Simulation summary

r²SCAN+rVV10 gives C4H4BrN2NaO3 (C2/c) an elastic stiffness constant C44 of 6.3 GPa, an elastic stiffness constant C55 of 20.6 GPa, an elastic stiffness constant C66 of 10.6 GPa, an elastic stiffness constant C15 of -7.3 GPa, an elastic stiffness constant C25 of -1.4 GPa and an elastic stiffness constant C35 of -7.3 GPa.
DFT (r2SCAN) gives CaCuScTeS2 (Cmcm, no. 63) (remark: elastically unstable) an elastic stiffness constant C44 of -3.9 GPa, an elastic stiffness constant C55 of 30.2 GPa and an elastic stiffness constant C66 of 31.2 GPa.
DFT (r2SCAN) gives CuNiTe3 (Cmc21) an elastic stiffness constant C11 of 117 GPa, an elastic stiffness constant C12 of 36.2 GPa, an elastic stiffness constant C13 of 43.9 GPa, an elastic stiffness constant C22 of 110 GPa, an elastic stiffness constant C23 of 43.3 GPa and an elastic stiffness constant C33 of 99.2 GPa.
DFT (r2SCAN) predicts that Ba2Zn4InSi3 (P-4m2, no. 115) has an elastic stiffness constant C11 of 102 GPa, an elastic stiffness constant C12 of 38.7 GPa, an elastic stiffness constant C13 of 41.1 GPa, an elastic stiffness constant C33 of 109 GPa, an elastic stiffness constant C44 of 41.0 GPa and an elastic stiffness constant C66 of 44.7 GPa.